DFT results

According to HSE06 hybrid DFT, a C dangling-bond site backed by three Si and substituted with B, near the Al<sub>2</sub>O<sub>3</sub>/4H-SiC(0001) interface (1.1 Å from the Al<sub>2</sub>O<sub>3</sub>/4H-SiC(000-1) C-face interface (interface 2), on the 4H-SiC side) (remark: one site in one model; this method missed its lab check) has an isotropic hyperfine coupling constant A<sub>iso</sub> of the 11B nucleus with the most spin density, charge state -1 of 109.6 MHz.